{"formula": "initially bare α-quartz SiO2(0001), closed by siloxane bridges, after replacing 4.9 O per nm² by 2 Cl each", "case": "1.44 nm² cell", "xc": "r²SCAN+rVV10", "remark": "a rebuilt layer, which a real surface needn't reach; from a provisional projection", "bond-averaged Cl-Si ICOHP for added Cl atoms with Si coordination number 1 [eV]": -8.19, "mean ICOBI per Cl–Si bond, added Cl with 1 Si neighbors": 0.92}